{"formula": "Os4Te3Se2S3", "sg": "R3", "xc": "HSE06 hybrid DFT", "calculated bandgap [eV]": 0.69}
{"formula": "As2CdMg2", "sg": "I41/acd", "xc": "HSE06 hybrid DFT", "calculated bandgap [eV]": 1.49}